DFT results

Within HSE06 hybrid DFT, Cl on O's site in ZrSiO4 in I41/amd is found to have a nearest-neighbor Cl-Si distance (charge state +1) of 2.05 Å, an off-centre displacement of the Cl atom at charge +1 of 0.32 Å, a nearest-neighbor Cl-Zr distance (charge state -1) of 2.39 Å and an off-centre displacement of the Cl atom at charge -1 of 0.24 Å.
Within DD-RSH-CAM, Cl replacing C in 4H-carborundum in P6_3mc (Wyckoff 2b site, 4-fold coordinated by Si, mean neighbour distance 1.88 Å) (remark: this charge state isn't settled) is found to have a nearest-neighbor Cl-Si distance (charge state -1) of 2.19 Å and an off-centre displacement of the Cl atom at charge -1 of 0.02 Å.
Within HSE06 hybrid DFT, a Cl interstitial in β-moly disilicide in P6_222 is found to have a nearest-neighbor Cl-Si distance (charge state +1) of 2.13 Å and a nearest-neighbor Cl-Si distance (charge state -1) of 2.06 Å.
Cl on O's site in Si2ON2 in Cmc21 was studied in HSE06 hybrid DFT, where its nearest-neighbor Cl-Si distance (charge state +1) equals 2.18 Å, its off-centre displacement of the Cl atom at charge +1 equals 0.63 Å, its nearest-neighbor Cl-Si distance (charge state -1) equals 2.42 Å and its off-centre displacement of the Cl atom at charge -1 equals 1.83 Å.